Calculated properties

PBEsol run on In2SnS in P1 finished: volume per atom = 31 Å3/atom